1. hcp Ag, -1.5% biaxial strain parallel to (0001): EAM (force field) E(ε) − E(0) 5.043 meV per atom, average in-plane stress (tensile positive) -3.280 GPa
2. HgCdSeTe (R3m), +1% biaxial strain parallel to (0001): PET-MAD-S 1.6 (machine-learned potential) E(ε) − E(0) 1.306 meV per atom, average in-plane stress (tensile positive) 0.671 GPa
3. ordered Zr0.5Ti0.5H2 (C2/m), under biaxial strain of -3% in the (001) plane, other dimensions fixed: MACE-MPA-0 (machine-learned potential) (remark: doubtful) E(ε) − E(0) 15.78 meV per atom, average in-plane stress (tensile positive) -10.85 GPa
4. ordered Sn0.25Ge0.75 (R3m), +1% biaxial strain parallel to (0001): GFN1-xTB (tight binding) E(ε) − E(0) 1.904 meV per atom, average in-plane stress (tensile positive) 1.142 GPa
5. Mg3N2O8 (P21/c), [001] axis strained uniaxially by +1%: PET-OMAD-S (machine-learned potential) E(ε) − E(0) 0.366 meV per atom, σ (uniaxial, tension positive) 1.089 GPa
6. ordered HgSe0.4Te0.6 (C2), -3% biaxial strain parallel to (001): Stillinger-Weber (force field) E(ε) − E(0) 11.07 meV per atom, average in-plane stress (tensile positive) -1.861 GPa
7. stibiocolumbite (SbNbO4), +1% biaxial strain parallel to (001): DFT-PBEsol E(ε) − E(0) 1.225 meV per atom, average in-plane stress (tensile positive) 1.458 GPa
8. CuNi2Co2 (R-3m), -3% biaxial strain parallel to (0001): EAM (force field) E(ε) − E(0) 25.63 meV per atom, average in-plane stress (tensile positive) -13.19 GPa
9. Mg2SiGeN4 (Pc), under biaxial strain of +1.5% in the (010) plane, other dimensions fixed: MACE-MPA-0 (machine-learned potential) E(ε) − E(0) 5.963 meV per atom, average in-plane stress (tensile positive) 5.370 GPa
10. Si3Ge2Sn (P3m1), +2.25% uniaxial deformation along [1-100], cell otherwise fixed: DFT (LDA) E(ε) − E(0) 4.377 meV per atom, σ (uniaxial, tension positive) 3.001 GPa
11. double perovskite NbScBa2O6 (Fm-3m), +1.6% biaxial strain parallel to (001): PET-OMat-S+D3(BJ) (machine-learned potential) E(ε) − E(0) 6.666 meV per atom, average in-plane stress (tensile positive) 4.542 GPa
12. Ti2HfN3 (Immm), +2.4% uniaxial deformation along [100], cell otherwise fixed: PET-OMat-S (machine-learned potential) E(ε) − E(0) 7.802 meV per atom, σ (uniaxial, tension positive) 9.908 GPa
13. ordered Ge0.5Si0.5O2 (C2221), under biaxial strain of +1% in the (010) plane, other dimensions fixed: DFT (LDA) E(ε) − E(0) 0.438 meV per atom, average in-plane stress (tensile positive) 0.509 GPa
14. Sn2GeTe3 (P-3m1), -1% biaxial strain parallel to (0001): DFT-PBEsol (remark: doubtful) E(ε) − E(0) 1.214 meV per atom
15. GaZn3 (Immm), +2% biaxial strain parallel to (001): MACE-MPA-0 (machine-learned potential) E(ε) − E(0) 2.160 meV per atom, average in-plane stress (tensile positive) 0.941 GPa
16. Fe2Mn (C2/m), -0.75% biaxial strain parallel to (001): DFT-PBEsol (remark: doubtful) E(ε) − E(0) 2.052 meV per atom
17. Sn6Cu3AuCo2 (P312), +3.6% uniaxial deformation along [11-20], cell otherwise fixed: DFT-PBEsol (remark: doubtful) E(ε) − E(0) 10.31 meV per atom
18. Pb3Na (P4/mmm), -2.25% biaxial strain parallel to (110): SevenNet-0 (machine-learned potential) (remark: doubtful) E(ε) − E(0) 3.792 meV per atom, average in-plane stress (tensile positive) -0.888 GPa
19. Cu, [111] axis strained uniaxially by +0.8%: EAM (force field) E(ε) − E(0) 0.452 meV per atom, σ (uniaxial, tension positive) 1.532 GPa
20. RbYCdN2 (P222), -1.2% biaxial strain in the (100) plane: PET-OMAD-S (machine-learned potential) E(ε) − E(0) 2.160 meV per atom, average in-plane stress (tensile positive) -1.208 GPa
21. ordered Hf0.25Ti0.75O2 (C222), +3% biaxial strain parallel to (010): GFN1-xTB (tight binding) E(ε) − E(0) 11.24 meV per atom, average in-plane stress (tensile positive) 5.544 GPa
22. W2S3Se, sheet, -1% uniaxial strain in its plane, at right angles to a shortest lattice vector: DFT-PBEsol E(ε) − E(0) 1.414 meV per atom, σ_2D (uniaxial, tensile positive) -1.458 N/m
23. LaCuOSe (P4/nmm), +3% biaxial strain in the (001) plane, other dimensions held: DFT-PBEsol E(ε) − E(0) 19.87 meV per atom, average in-plane stress (tensile positive) 5.815 GPa
24. NiCoSi2 (Pmn21), under biaxial strain of -1.5% in the (100) plane, other dimensions fixed: GFN1-xTB (tight binding) E(ε) − E(0) 6.016 meV per atom, average in-plane stress (tensile positive) -5.154 GPa